DFT results

Within r²SCAN, SrCo2Al9 (No. 141) is found to have a mean Bader basin volume (Sr) of 18.1 Å³, a mean Bader basin volume (Co) of 26.6 Å³ and a mean Bader basin volume (Al) of 13.5 Å³. Within r2SCAN+U+rVV10, VTeF2 (No. 13) is found to have a mean Bader basin volume (V) of 11.0 Å³, a mean Bader basin volume (Te) of 35.3 Å³ and a mean Bader basin volume (F) of 13.7 Å³. Ag5Au2 (C2/c) was studied in r²SCAN, where its mean Bader basin volume (Ag) equals 16.5 Å³ and its mean Bader basin volume (Au) equals 19.5 Å³. Within r²SCAN, YPt2Ga2 (No. 129) is found to have a mean Bader basin volume (Y) of 15.5 Å³, a mean Bader basin volume (Pt) of 24.0 Å³ and a mean Bader basin volume (Ga) of 13.8 Å³. Within r²SCAN, Y2MgNi (No. 123) is found to have a mean Bader basin volume (Y) of 19.3 Å³, a mean Bader basin volume (Mg) of 28.3 Å³ and a mean Bader basin volume (Ni) of 26.9 Å³. Ta2ZnAl3 (No. 194) was studied in r²SCAN, where its mean Bader basin volume (Ta) equals 18.5 Å³, its mean Bader basin volume (Zn) equals 18.2 Å³ and its mean Bader basin volume (Al) equals 10.6 Å³. CaMgAmNbO6 (No. 7) was studied in r²SCAN, where its mean Bader basin volume (Ca) equals 11.6 Å³, its mean Bader basin volume (Mg) equals 4.5 Å³, its mean Bader basin volume (Am) equals 16.9 Å³, its mean Bader basin volume (Nb) equals 8.7 Å³ and its mean Bader basin volume (O) equals 13.2 Å³. Li2AgBr2Cl (No. 36) was studied in r2SCAN+rVV10, where its mean Bader basin volume (Li) equals 3.7 Å³, its mean Bader basin volume (Ag) equals 24.3 Å³, its mean Bader basin volume (Br) equals 41.4 Å³ and its mean Bader basin volume (Cl) equals 32.8 Å³. Sr3Ac2UP6 (C2/m) was studied in r2SCAN+rVV10, where its mean Bader basin volume (Sr) equals 20.0 Å³, its mean Bader basin volume (Ac) equals 25.6 Å³, its mean Bader basin volume (U) equals 19.8 Å³ and its mean Bader basin volume (P) equals 34.8 Å³. Within r²SCAN, Sr2Pt2In3 (C2/m) is found to have a mean Bader basin volume (Sr) of 20.0 Å³, a mean Bader basin volume (Pt) of 29.3 Å³ and a mean Bader basin volume (In) of 25.1 Å³. Within r2SCAN+U, Ba2CaFeO6 (No. 225) is found to have a mean Bader basin volume (Ba) of 22.2 Å³, a mean Bader basin volume (Ca) of 10.7 Å³, a mean Bader basin volume (Fe) of 6.1 Å³ and a mean Bader basin volume (O) of 13.1 Å³. Within r2SCAN+rVV10, RhSe4 (P21/c) is found to have a mean Bader basin volume (Rh) of 15.2 Å³ and a mean Bader basin volume (Se) of 23.9 Å³. Within r2SCAN+rVV10, K3Pd3As2 (No. 166) is found to have a mean Bader basin volume (K) of 20.4 Å³, a mean Bader basin volume (Pd) of 22.9 Å³ and a mean Bader basin volume (As) of 31.5 Å³. Within r2SCAN+rVV10, C17H15NO4 (No. 1) is found to have a mean Bader basin volume (C) of 10.2 Å³, a mean Bader basin volume (H) of 6.0 Å³, a mean Bader basin volume (O) of 16.2 Å³ and a mean Bader basin volume (N) of 7.2 Å³. Sc2CuB6 (No. 55) was studied in r²SCAN, where its mean Bader basin volume (Sc) equals 9.3 Å³, its mean Bader basin volume (Cu) equals 10.3 Å³ and its mean Bader basin volume (B) equals 9.3 Å³. LaEuPt2 (No. 38) was studied in r²SCAN, where its mean Bader basin volume (La) equals 21.9 Å³, its mean Bader basin volume (Eu) equals 19.4 Å³ and its mean Bader basin volume (Pt) equals 28.9 Å³. CuMg31O32 (P4/mmm) was studied in r2SCAN+U, where its mean Bader basin volume (Cu) equals 8.7 Å³, its mean Bader basin volume (Mg) equals 4.4 Å³ and its mean Bader basin volume (O) equals 14.0 Å³. Within r²SCAN, Zr2Rh2Al (No. 71) is found to have a mean Bader basin volume (Zr) of 14.7 Å³, a mean Bader basin volume (Rh) of 24.9 Å³ and a mean Bader basin volume (Al) of 9.8 Å³. Within r2SCAN+U, Mn2FeO4 (No. 12) is found to have a mean Bader basin volume (Mn) of 8.3 Å³, a mean Bader basin volume (Fe) of 10.0 Å³ and a mean Bader basin volume (O) of 12.6 Å³. Cs2CaP2O6 (R-3m) was studied in r²SCAN, where its mean Bader basin volume (Cs) equals 30.2 Å³, its mean Bader basin volume (Ca) equals 12.4 Å³, its mean Bader basin volume (P) equals 5.5 Å³ and its mean Bader basin volume (O) equals 16.1 Å³. Within r2SCAN+U, kaliochalcite (KCu2H3S2O10) is found to have a mean Bader basin volume (K) of 18.0 Å³, a mean Bader basin volume (Cu) of 9.2 Å³, a mean Bader basin volume (H) of 1.6 Å³, a mean Bader basin volume (S) of 3.4 Å³ and a mean Bader basin volume (O) of 14.2 Å³. LaSc4Te6 (Cmcm) was studied in r2SCAN+rVV10, where its mean Bader basin volume (La) equals 23.1 Å³, its mean Bader basin volume (Sc) equals 12.4 Å³ and its mean Bader basin volume (Te) equals 39.0 Å³. Within r²SCAN, YCo2Ga5 (No. 71) is found to have a mean Bader basin volume (Y) of 16.6 Å³, a mean Bader basin volume (Co) of 14.9 Å³ and a mean Bader basin volume (Ga) of 16.3 Å³. Nb2PtGa (No. 123) was studied in r²SCAN, where its mean Bader basin volume (Nb) equals 14.5 Å³, its mean Bader basin volume (Pt) equals 21.6 Å³ and its mean Bader basin volume (Ga) equals 14.5 Å³.